## rhombohedral indium gallium zinc oxide in No. 160, platinum at the zinc position
DD-RSH-CAM results
remark: spin-orbit coupling matters here, and is left out; less sure for a partly filled d or f shell; the host's gap may be too wide
E_c − ε(2+/3+): 3.41 eV
ε(1+/2+) − E_v: 2.16 eV
E_c − ε(1+/2+): 2.31 eV
ε(0/1+) − E_v: 3.14 eV
E_c − ε(0/1+): 1.33 eV